Calculated properties

r²SCAN+D3(BJ) predicts that orthorhombic ZrMo₃S₈ in Imm2 (+1% biaxial strain in the (010) plane) has a unit cell dimension a of 3.285 Å, a unit cell dimension b of 24.34 Å, a length of lattice vector c of 5.734 Å, a mass per unit volume of 4.603 g/cc, an average nearest-neighbor distance ⟨d_NN⟩ of 2.432 Å and a shortest S–X distance (X in the first shell) of 2.417 Å. HSE gives CdZn4S2Se3 in R3m (+1.2% biaxial strain in the (0001) plane) a unit cell dimension a of 4.061 Å, a length of lattice vector c of 48.91 Å, a mass per unit volume of 4.813 g/cc, an average nearest-neighbor distance ⟨d_NN⟩ of 2.422 Å, a shortest Zn–X distance (X in the first shell) of 2.342 Å and a longest Zn–X distance (X = first-shell neighbor) of 2.481 Å.